DFT results

| compound | space group | system | theory | remark | result |
|---|---|---|---|---|---|
| MgIrCuAl | F-43m | Ru-for-Ir substitution (RuIr), on 1 of 8 sublattice sites | r²SCAN | - | cell length a 6.054 Å; avg. dopant–NN distance (8 neighbors) 2.615 Å; ΔV_atom/V_atom -0.159 % |
| Ni3Co2Pt | Pm | - | r²SCAN | - | average volume per atom 12 A^3/atom |
| BeZnSiGeAs4 | C2 | - | PBEsol | - | harmonic average of the effective mass of holes over crystal directions 0.178 m0; alloy formation enthalpy from the C2 parent compounds BeZnSi2As4 and BeZnGe2As4 1.139 meV per atom |
| CsSiTe3 | Cc | neutral missing Si atom (VSi) (site 1 of 2), 40-atom supercell, referenced to the pure elements | HSE06 | doubtful: it includes the strain energy of another functional's geometry | ΔEf 1.3 eV |
| Ba4Mg2RhCu | P-6m2 | neutral Rh-on-Mg antisite defect (RhMg) (next to 3 Cu), 32 atoms per supercell | r²SCAN | - | average nearest-neighbor outward relaxation at the defect site -0.150 Å; maximum host-atom displacement 0.212 Å |
| Ti3MnRh2 | P4/mmm | W-for-Ti substitution (WTi) (14-fold site), on 1 of 12 sublattice sites | LDA | - | density of states within about 0.4 eV of the Fermi energy 0.957 states/eV per atom |
| Ba3Cu3Si2 | R-3m | neutral H interstitial, 32-atom cell | r2SCAN+SOC | - | density of states within about 0.4 eV of the Fermi energy 0.366 states/eV per atom |
| Ti4Cu3O12 | Im-3 | - | r²SCAN | - | density of states within about 0.4 eV of the Fermi energy 0.300 states/eV per atom |
| copper metasilicate | Pmma | Sc-for-Cu substitution (ScCu), with 8.33% scandium | r2SCAN+D3(BJ) | not the ground state | total spin moment ms of the cell 10 μ_B; largest single-site spin moment (m_max) 0.706 μ_B |
| rock-salt scandium monoselenide | Fm-3m | - | PBEsol | - | density of states within about 0.2 eV of the Fermi energy 0.594 states/eV per atom; avg. Fermi velocity vF 6.679 10⁵ m/s |
| BaSr7Ti8O24 | Pm-3m | neutral missing O atom (VO) (site 2 of 2), 40-atom supercell, referenced to the pure elements | SevenNet-l3i5 (machine-learned potential) | - | ΔEf 4.9 eV |
| Sn2Si5C | I-4 | - | r²SCAN | - | D_calc 4.077 g cm⁻³; average nearest-neighbour interatomic distance 2.159 Å; cell length a 5.483 Å; lattice parameter c 10.56 Å; mean separation ⟨d⟩ between tin and its 4 closest neighbors 2.596 Å |
| KBaMo6Te6 | P-6 | - | optB86b-vdW | doubtful | density of states within about 0.4 eV of the Fermi energy 0.352 states/eV per atom |
| ReCr2O6 | P42/mnm | (100) slab, slab thickness = 9.0 Å | HISS | doubtful: the cells may be in different spin or electronic states, so their differences needn't come from the stated change | IP 7.6 eV |
| silver zinc phosphate | I-4 | (100) slab, slab thickness = 7.7 Å | HSE06 | - | computed direct gap Eg,dir 3.894 eV |
| orthorhombic lead zirconate | - | - | r2SCAN+rVV10 | - | computed largest gap near EF 3.292 eV; computed gap between the highest occupied and lowest unoccupied levels 3.292 eV |
| NiSnSb | R-3m | Pb-for-Sb substitution (PbSb), on 1 of 8 sublattice sites | LDA | doubtful: it includes the strain energy of another functional's geometry | substitution energy 0.3 eV |
| LaScO3 | P21/m | (001) surface, 12.8 Å film | LDA | - | IP 5.6 eV |
| PtNi3Al4 | I4/mmm | (100) surface, 6.2 Å film | HISS | - | work function 5.0 eV |
| Mg2SiGeP2As2 | C2 | - | PBEsol | - | harmonic average of the effective mass of holes over crystal directions 0.269 m0; alloy formation enthalpy from the I212121 parent compounds MgSiPAs and MgGePAs -0.429 meV per atom |
| SrSnP2O8 | P-3 | neutral Cu interstitial (Cu_i), 36-atom supercell, referenced to the pure elements | SevenNet-0 (machine-learned potential) | - | ΔEf 2.0 eV |
| ordered inverse spinel zinc orthotitanate | - | Sc-for-Ti substitution (ScTi), on 1 of 4 sublattice sites | vdW-DF2 | doubtful: the moment doesn't fit the electron count, so bands are partly filled on this k-mesh | total spin moment ms of the cell 0.584 μ_B; largest single-site spin moment (m_max) 0.043 μ_B |
| Ni4Al | - | thin film exposing the (001) face, approximately 7 Å thick, with In on the outermost Al sites | r²SCAN | doubtful: the cells may be in different spin or electronic states, so their differences needn't come from the stated change | work function 4.7 eV |
| Bi6O3GeS5 | Cm | near configuration | GW (G0W0@r2SCAN) | - | computed largest gap near EF 0.469 eV; computed gap between the highest occupied and lowest unoccupied levels 0.469 eV |